ωB97M-V//ωB97X-D3(BJ) gives dissociative attachment (e + GaBr → Ga + Br⁻, gas phase) (remark: not checked against measurements) a 0 K thermochemical limit for the reaction of 0.85 eV. PBE0-D3(BJ)//ωB97X-D3(BJ) gives the appearance of Cl⁺ from gaseous HCOCl under electron impact (co-products: HCO + 2 e⁻) (remark: not checked against measurements) a 0 K thermochemical limit for the reaction of 16.56 eV. B2GP-PLYP-D3(BJ)//ωB97X-D3(BJ) predicts that the reaction ScCl₂I(g) + e⁻ → ScCl₂⁻(g) + I(g) (remark: not checked against measurements) has a 0 K thermochemical limit for the reaction of 2.28 eV. PBE0-D3(BJ)//ωB97X-D3(BJ) gives dissociative electron attachment to gas-phase CF₂ yielding F⁻ and CF (remark: not checked against measurements) a 0 K thermochemical limit for the reaction of 2.02 eV. PBE0-D3(BJ)//ωB97X-D3(BJ) predicts that the gas-phase ion-pair formation e⁻ + HfCp2Br → HfCpBr⁺ + Cp⁻ + e⁻ (remark: not checked against measurements) has a 0 K thermochemical limit for the reaction of 9.23 eV. PBE0-D3(BJ)//ωB97X-D3(BJ) gives the gas-phase dissociative ionization e⁻ + InBr3(PMe3) → InBr2(PMe3)⁺ + Br + 2 e⁻ (remark: not checked against measurements) a 0 K thermochemical limit for the reaction of 9.68 eV. ωB97M-V//ωB97X-D3(BJ) predicts that the gas-phase dissociative electron attachment e⁻ + Hf(O)H2 → HfH2⁻ + O (remark: not checked against measurements) has a 0 K thermochemical limit for the reaction of 7.26 eV. PBE0-D3(BJ)//ωB97X-D3(BJ) gives H-atom loss on electron ionization of gaseous Ge(O)H (products: GeO⁺ + H + 2 e⁻) (remark: not checked against measurements) a 0 K thermochemical limit for the reaction of 11.44 eV. PBE0-D3(BJ)//ωB97X-D3(BJ) predicts that the reaction B(NH₂)₂(g) + e⁻ → B(NH₂)(g) + NH₂⁺(g) + 2e⁻ (remark: not checked against measurements) has a 0 K thermochemical limit for the reaction of 15.26 eV. PBE0-D3(BJ)//ωB97X-D3(BJ) gives the gas-phase dissociative ionization e⁻ + InHMe2 → InMe2⁺ + H + 2 e⁻ (remark: not checked against measurements) a 0 K thermochemical limit for the reaction of 8.69 eV. ωB97M-V//ωB97X-D3(BJ) gives the gas-phase dissociative electron attachment e⁻ + AlMe(NH2)2 → AlMe(NH2) + NH2⁻ (remark: not checked against measurements) a 0 K thermochemical limit for the reaction of 4.04 eV. PBE0-D3(BJ)//ωB97X-D3(BJ) predicts that the gas-phase dissociative ionization e⁻ + Sn(O)Me2 → Sn(O)Me⁺ (rearranged) + CH3 + 2 e⁻ (remark: not checked against measurements) has a 0 K thermochemical limit for the reaction of 7.61 eV. ωB97M-V//ωB97X-D3(BJ) predicts that the electron-induced ion-pair dissociation of gaseous Co(SiCl₃)(CO) into CO⁺ and Co(SiCl₃)⁻ (remark: not checked against measurements; a ground state's spin is unsure) has a 0 K thermochemical limit for the reaction of 13.97 eV. PBE0-D3(BJ)//ωB97X-D3(BJ) gives the gas-phase dissociative ionization e⁻ + Zr(MeCp)2(OMe) → Zr(MeCp)(OMe)⁺ + MeCp + 2 e⁻ (remark: not checked against measurements) a 0 K thermochemical limit for the reaction of 9.89 eV. ωB97M-V//ωB97X-D3(BJ) gives dissociative electron attachment to gas-phase LaH₂(OH) forming OH⁻ and LaH₂ (remark: not checked against measurements) a 0 K thermochemical limit for the reaction of 3.82 eV. CCSD(T)//ωB97X-D3(BJ) predicts that the reaction WO(OH)(g) + e⁻ → WO(g) + OH⁺(g) + 2e⁻ (remark: not checked against measurements; a ground state's spin is unsure) has a 0 K thermochemical limit for the reaction of 17.66 eV. B2GP-PLYP-D3(BJ)//ωB97X-D3(BJ) gives the gas-phase dissociative electron attachment e⁻ + GeHF3 → GeF3⁻ + H (remark: not checked against measurements) a 0 K thermochemical limit for the reaction of -0.15 eV. r2SCAN-D4//ωB97X-D3(BJ) gives the gas-phase ion-pair formation e⁻ + MoOCl2 → MoOCl⁺ + Cl⁻ + e⁻ (remark: not checked against measurements) a 0 K thermochemical limit for the reaction of 9.25 eV. r2SCAN-D4//ωB97X-D3(BJ) predicts that the reaction OsS₃(g) + e⁻ → OsS₂⁻(g) + S(g) (remark: not checked against measurements; includes a large, rough spin-orbit shift) has a 0 K thermochemical limit for the reaction of 2.33 eV. B2GP-PLYP-D3(BJ)//ωB97X-D3(BJ) predicts that the gas-phase dissociative electron attachment e⁻ + Si(NEtMe)(OMe)2 → Si(NEtMe)(OMe) + OCH3⁻ (remark: not checked against measurements) has a 0 K thermochemical limit for the reaction of 1.29 eV. ωB97M-V//ωB97X-D3(BJ) predicts that the reaction Pd(OH)₂(g) + e⁻ → Pd(OH)(g) + OH⁺(g) + 2e⁻ (remark: not checked against measurements) has a 0 K thermochemical limit for the reaction of 15.30 eV. ωB97M-V//ωB97X-D3(BJ) gives the gas-phase dissociative electron attachment e⁻ + Ru(EtCp)Me → Ru(EtCp) + CH3⁻ (remark: not checked against measurements) a 0 K thermochemical limit for the reaction of 2.91 eV. CCSD(T)//ωB97X-D3(BJ) predicts that the gas-phase ion-pair formation e⁻ + TeCl(OMe) → Te(OMe)⁺ + Cl⁻ + e⁻ (remark: not checked against measurements) has a 0 K thermochemical limit for the reaction of 7.51 eV. B2GP-PLYP-D3(BJ)//ωB97X-D3(BJ) predicts that the gas-phase dissociative ionization e⁻ + RuCp(SiH3)(CO)2 → Ru(SiH3)(CO)2 + Cp⁺ + 2 e⁻ (remark: not checked against measurements) has a 0 K thermochemical limit for the reaction of 13.24 eV. ωB97M-V//ωB97X-D3(BJ) gives dissociative electron attachment to gas-phase CF₃CHFCF₃ yielding F⁻ and CF₃CHCF₃ (parent molecule: 1,1,1,2,3,3,3-heptafluoropropane) (remark: not checked against measurements) a 0 K thermochemical limit for the reaction of 1.33 eV. B2GP-PLYP-D3(BJ)//ωB97X-D3(BJ) gives the gas-phase dissociative ionization e⁻ + GaH3(NHMe2) → GaH2(NHMe2)⁺ + H + 2 e⁻ (remark: not checked against measurements) a 0 K thermochemical limit for the reaction of 8.79 eV. CCSD(T)//ωB97X-D3(BJ) gives the gas-phase dissociative ionization e⁻ + SiH2(OtBu) → SiH(OtBu) + H⁺ + 2 e⁻ (remark: not checked against measurements) a 0 K thermochemical limit for the reaction of 15.91 eV. PBE0-D3(BJ)//ωB97X-D3(BJ) gives O-atom loss on electron ionization of gaseous CrO₂F (products: CrOF⁺ + O + 2 e⁻) (remark: not checked against measurements) a 0 K thermochemical limit for the reaction of 13.68 eV. B2GP-PLYP-D3(BJ)//ωB97X-D3(BJ) gives the appearance of Cl⁺ from gaseous ZrCl₃(OSiH₃) under electron impact (co-products: ZrCl₂(OSiH₃) + 2 e⁻) (remark: not checked against measurements) a 0 K thermochemical limit for the reaction of 17.91 eV. ωB97M-V//ωB97X-D3(BJ) predicts that the gas-phase DEA channel MoF(OH) + e⁻ → MoF⁻ + OH (remark: not checked against measurements; a ground state's spin is unsure) has a 0 K thermochemical limit for the reaction of 3.29 eV. CCSD(T)//ωB97X-D3(BJ) predicts that F-atom loss on electron ionization of gaseous WOF (products: WO⁺ + F + 2 e⁻) (remark: not checked against measurements) has a 0 K thermochemical limit for the reaction of 13.69 eV. r2SCAN-D4//ωB97X-D3(BJ) gives the appearance of H⁺ from gaseous InH(NH₂)₂ under electron impact (co-products: In(NH₂)₂ + 2 e⁻) (remark: not checked against measurements) a 0 K thermochemical limit for the reaction of 16.47 eV.